Calculated properties

tetragonal zircon BiVO4 (I41/amd, No. 141) | WC | calculated E_g: 2.47 eV
Ni9GeSb2 (P4/mmm), -3% uniaxial strain along [001], other dimensions held | r²SCAN | nearest-neighbor distance averaged over all atoms: 2.512 Å | shortest bond length from Sb to its first coordination sphere: 2.569 Å | longest center-to-vertex distance in the Sb coordination polyhedron: 2.580 Å